Calculated properties

HfNiSi2 [P4/nmm]
functional: DFT (PBEsol)
remark: without LO-TO splitting
highest phonon wavenumber at q = 0 (without LO–TO splitting): 388 cm-1